Computed values

Compound; Space group; Functional; Density ρ [g cm⁻³]; ΔE vs. competing phases [meV/atom]; Cohesive energy (E_coh) [eV per atom]
Cr2TaNbO8; P2; r2SCAN; 5.85; 45; 6.40